Computed values

We ran DFT (r2SCAN) on Y4Mg6SiGe3 [P1] and found that its mean density of states in a window of roughly ±0.4 eV centred on EF is 0.460 states/eV per atom and its energy relative to the composition-weighted average of Y2Mg3Si2 and Y2Mg3Ge2 in their C2/m forms is 1.301 meV per atom.